Calculated properties

FePdS2 (P-6m2) by hybrid DFT (HSE06) => net moment 0.70 μB/atom
ScMn2Zn4 (I4/mmm) by DFT (r2SCAN) (remark: not the ground state) => net moment 1.01 μB/atom
Mn₅Pt₄Au (No. 123), antiferromagnetic order between adjacent (110) planes by DFT (r2SCAN) => net moment 0.00 μB/atom
Co₇Ag (No. 225) by hybrid DFT (HSE06) => net moment 1.80 μB/atom